According to GGA-PBE, beta-CoAl has a net spin moment of 0.0 μ_B/atom. According to r²SCAN, NaHf₄IrBi₂ (I4/mcm) has a D_calc of 12.64 g/cm³, a cohesive energy (E_coh) of 5.17 eV per atom and a density of states at the Fermi level of 0.75 per eV per atom.